Calculated properties

| compound | space group | system | theory | remark | result |
|---|---|---|---|---|---|
| In$_{3}$Al$_{2}$PSb$_{4}$ | R3m | +3% biaxial strain in the (0001) plane | GAM | without LO-TO splitting | highest Γ-point phonon frequency 403 cm^-1 |
| intermetallic MoNi | P4/mmm | - | r²SCAN | - | average volume per atom 13 Å³ per atom |
| LuFeNO | P4/mmm | - | HSE | - | average volume per atom 12 Å³ per atom |
| potassium lithium cadmium telluride KLiCdTe$_{2}$ | I$\bar{4}$m2 | - | TASK | - | hole effective mass m$_{h}$* harmonically averaged over directions 0.534 m_e |
| GaSbO$_{4}$ | P2$_{1}$/c | - | HSE | - | average volume per atom 11 Å³ per atom |
| BiSb3Te6 | Cm | - | vdW-DF2 | - | average volume per atom 39 Å³ per atom |
| indium titanium oxide In$_{2}$Ti$_{2}$O$_{7}$ | C2/m | - | LDA | - | ⟨ε$_{∞}$⟩ 4.594; static refractive index n(0) averaged over directions 2.143 |
| intermetallic Ir$_{4}$PdAuZn$_{6}$ | I4/mmm | - | HSE | - | calculated band gap E$_{g}$ 0.0 eV |
| scandium hafnium nitride ScHf$_{2}$N | Cmmm | - | PET-MAD-S 1.6 (machine-learned potential) | - | average volume per atom 18 Å³ per atom |
| Sc4InYN6 | C2/m | - | r²SCAN | - | avg. NN distance at the Y site (6 neighbors) 2.351 Å |
| magnesium gallium telluride MgGa$_{2}$Te$_{4}$ | P$\bar{4}$2m | - | BLYP | doubtful: it includes the strain energy of another functional's geometry | E$_{f}$ -0.5 eV/atom |
| Co2Pt2Al | C2/m | - | GGA-PBEsol | - | net magnetization 0.7 μ_B/atom |
| Sr$_{2}$Pd$_{2}$Au$_{2}$Si$_{3}$Ge | C2 | - | r²SCAN | - | avg. distance from Si to its 5 NNs 2.505 Å; avg. distance from Ge to its 5 NNs 2.607 Å |
| lithium aluminum carbide LiAlC | F$\bar{4}$3m | - | r²SCAN | - | average volume per atom 10 Å³ per atom |
| intermetallic In$_{2}$Pd$_{3}$Zn | P4/mmm | - | MS-B86bl | - | density of states N(E) averaged over approximately E$_{F}$ ± 0.2 eV 0.349 states/eV per atom |
| KSrSb | P4/nmm | - | WC | - | median ħω of optical transitions 3.046 eV |
| Al$_{3}$InP$_{2}$AsSb | P1 | - | GGA-PBEsol | doubtful | ⟨ε$_{∞}$⟩ 10.57; static refractive index n(0) averaged over directions 3.251 |
| WMo2Co2 | I4mm | - | r²SCAN | - | lattice constant a 3.119 Å; lattice parameter c 14.10 Å; D$_{calc}$ 11.96 g/cm3; average nearest-neighbor distance 2.572 Å; avg. distance from Co to its 14 NNs 2.738 Å |
| copper zirconium telluride Cu$_{2}$ZrTe$_{3}$ | C2/m | - | HSE | - | calculated E$_{g}$^dir 0.676 eV |
| InGa2Al2P3Sb2 | Cm | - | GGA-PBEsol | - | average volume per atom 24 Å³ per atom |
| strontium titanium ruthenium oxide Sr$_{2}$TiRuO$_{6}$ | I4/m | at 5 GPa | r²SCAN | - | volume change -2.471 % |
| AgInSn | Amm2 | - | GGA-PBEsol | - | K$_{0}$ 63 GPa |
| calcium lead oxide Ca$_{4}$PbO$_{5}$ | I4/m | - | TM | - | conduction-band effective mass 0.87 m_e |
| intermetallic MgNiIn | I4mm | - | r²SCAN | - | (ρλ)_ab 10.59 10⁻¹⁶ Ω m² |